Calculated properties

## Cu2GaSnTe4 [I-42m, #121]
r²SCAN+rVV10 results
mean Cu Bader volume: 17.2 Å3
mean Ga Bader volume: 18.5 Å3
mean Sn Bader volume: 29.4 Å3
mean Te Bader volume: 37.8 Å3

## Sc5NiCu4 [P4/mmm, #123]
r2SCAN meta-GGA results
mean Sc Bader volume: 11.4 Å3
mean Ni Bader volume: 21.4 Å3
mean Cu Bader volume: 22.0 Å3

## AgBiNiF6 [P-31c]
r²SCAN+U results
mean Ag Bader volume: 20.6 Å3
mean Bi Bader volume: 18.4 Å3
mean Ni Bader volume: 8.9 Å3
mean F Bader volume: 14.7 Å3

## PbHfCl6 [P-31c, #163]
r²SCAN+rVV10 results
mean Pb Bader volume: 24.4 Å3
mean Hf Bader volume: 11.5 Å3
mean Cl Bader volume: 32.8 Å3

## CaPdPb [P-62m, #189]
r2SCAN meta-GGA results
mean Ca Bader volume: 13.9 Å3
mean Pd Bader volume: 26.1 Å3
mean Pb Bader volume: 29.7 Å3

## La2Pd3Al4Ge [P-4m2, #115]
r2SCAN meta-GGA results
mean La Bader volume: 22.2 Å3
mean Pd Bader volume: 29.2 Å3
mean Al Bader volume: 10.2 Å3
mean Ge Bader volume: 25.7 Å3

## Mg3In4Sn [C2/m]
r2SCAN meta-GGA results
mean Mg Bader volume: 8.4 Å3
mean In Bader volume: 31.2 Å3
mean Sn Bader volume: 40.2 Å3

## Ba4InIrO8 [Cmmm, #65]
r2SCAN meta-GGA results
mean Ba Bader volume: 23.8 Å3
mean In Bader volume: 11.0 Å3
mean Ir Bader volume: 11.0 Å3
mean O Bader volume: 14.0 Å3